[a mean-field microkinetic model on rev-vdW-DF2 (worse than guessing on published processes)] thermal atomic layer deposition of rhodium on Rh(111) from alternating pulses of RhCl3 and AlH3(N(CH3)3), doses: 10 Pa for 2 s then 100 Pa for 10 s, with 5 s purges (remark: this model missed its lab check; some by-products' volatility is assumed; saturation is unsure, as dense layers rebuild the surface; by-products leave only because the model's crowding weakens their binding; unlimited, CVD-like growth from an endless supply of gas, off the film's composition, with solid C favoured; the co-reactant alone keeps depositing its own metal; growth may be false, as a reactant would probably just condense): net Rh growth per cycle (400 °C) = 30 atoms/nm²
[a mean-field microkinetic model on r2SCAN+rVV10//rev-vdW-DF2 (worse than guessing on published processes)] RhSi deposition by thermal ALD on (011)-oriented, silicon-terminated RhSi (isostructural with MnP, b < a < c) exposed to Rh(CH2CHCH2)(CO)2 and then Si2H6 in each cycle, doses: 10 Pa for 2 s then 100 Pa for 10 s, with 5 s purges (remark: this model missed its lab check; growth from the precursor alone may be false; the model has no sink for the precursor's carbon, so any that stays limits growth; unlimited, CVD-like growth from an endless supply of gas, with solid C favoured; the amount may depend on the film's assumed reach): net Rh growth per cycle (400 °C) = 16 atoms/nm², net Si growth per cycle (400 °C) = 21 atoms/nm²